Computed values

We ran PBE+D3(BJ) on a sheet of NbS2Cl2 in C2/m (2 layers) and found that its electron affinity is 4.05 eV. We ran PBE+D3 on the (110) surface of MgZnO2 in P4/mmm (8.5 Å film) and found that its electron affinity is 3.34 eV. When a two-dimensional structure of monoclinic ordered WS₀.₅SeTe₀.₅ in Cm, monoclinic (layer number N = 1) is calculated with rev-vdW-DF2 (remark: doubtful), the electron affinity is 3.51 eV. We ran DFT-PBEsol on the (101) face of tetragonal ordered Sr₀.₅Ca₀.₅F₂ in P4/mmm, tetragonal (slab thickness = 9.7 Å) and found that its electron affinity is 1.33 eV. When the (11-20) surface of Zn4S3Se in P3m1 (3.8 Å film) is calculated with DFT-HSE06, the electron affinity is 2.74 eV. When the (112̄0) face of trigonal MgHgZnS₃ in P3m1, trigonal (slab thickness = 4.0 Å) is calculated with DFT-PBEsol, the electron affinity is 3.59 eV. When the (10-10) surface of wurtzite InN in P63mc (6.1 Å film) is calculated with DFT-PBE, the electron affinity is 4.61 eV. In the lab, InN (P63mc) shows an electron affinity of 5.8 eV (approximate value). We ran DFT-PBEsol on a film, in (001) orientation, of zirconium dioxide (ZrO₂) (thickness of about 8 Å, with substitution of the outermost Zr by Ge) and found that its electron affinity is 4.45 eV.